First-principles data

rev-vdW-DF2//r2SCAN+rVV10 run on adsorbate-free In2O3(111) (bixbyite), reaction In* + CH3SH(g) → In(SCH3)* + H* (on O) at a top In atom (originally bonded to 5 O), 1.78 nm² cell (remark: not checked against measurements; a state may be metastable) finished: reaction energy of the ligand uptake step = -1.32 eV
r2SCAN+rVV10 run on clean anatase TiO2(101), reaction Ti(tfac)3* + Htfac(g) → Ti(tfac)4* + H* (on O) (tfac = trifluoroacetylacetonate) at a top Ti atom (originally bonded to 5 O), 1.55 nm² cell (remark: not checked against measurements; a state may be metastable; crowded by its periodic images) finished: reaction energy of the ligand uptake step = -1.24 eV
RPBE//r2SCAN+rVV10 run on bare h-La2O3(0001) slab, reaction LaCl3(py)* + pyridine(g) → LaCl3(py)2* (py = pyridine) at a top La atom (originally bonded to 6 O), 1.20 nm² cell (remark: not checked against measurements; a state may be metastable) finished: reaction energy of the ligand uptake step = 0.28 eV
RPBE//r2SCAN+rVV10 run on fluorinated rutile SnO2(110), with 9.3 F per nm², reaction Sn(NH3)* + NH3(g) → Sn(NH3)2* at a top Sn atom (originally bonded to 5 O and 1 F), 1.29 nm² cell (remark: not checked against measurements; a state may be metastable; sensitive to the slab's thickness) finished: reaction energy of the ligand uptake step = 0.99 eV
HSE06-D3(BJ)//r2SCAN+rVV10 run on F-terminated m-ZrO2(-111) (18.0 F nm⁻²), reaction Zr(NMe2)3* + F* + Ga(NMe2)3(g) → Zr(NMe2)4* + GaF(NMe2)2(g) at a top Zr atom (originally bonded to 6 F; already out on the surface, 6.4 Å from its lattice site), in a rebuilt form of the surface, 1.33 nm² cell (remark: not checked against measurements; includes a rearrangement of the surface; the surface has many rebuilt forms, and lower ones may exist; the surface is metastable, as it has a lower form) finished: reaction energy of the ligand uptake step = 0.13 eV
RPBE//r2SCAN+rVV10 run on amorphous-state HfF4, reaction Hf(Me2amd)2* + F* + H(Me2amd)(g) → Hf(Me2amd)3* + HF(g) (Me2amd = N,N'-dimethylacetamidinate) at a top Hf atom (originally bonded to 6 F), 1.39 nm² cell (remark: not checked against measurements; a state may be metastable; one site of one small amorphous model) finished: reaction energy of the ligand uptake step = 0.67 eV
HSE06-D3(BJ)//r2SCAN+rVV10 run on alpha-PdCl2(110), reaction Pd(Me2amd)* + Cl* + H(Me2amd)(g) → Pd(Me2amd)2* + HCl(g) (Me2amd = N,N'-dimethylacetamidinate) at a top Pd atom (originally bonded to 4 Cl), 1.55 nm² cell (remark: not checked against measurements) finished: reaction energy of the ligand uptake step = 0.23 eV
RPBE//r2SCAN+rVV10 run on CaF2(111) slab, reaction Ca* + F* + HI(g) → CaI* + HF(g) at a top Ca atom (originally bonded to 7 F), 1.52 nm² cell (remark: not checked against measurements) finished: reaction energy of the ligand uptake step = 0.12 eV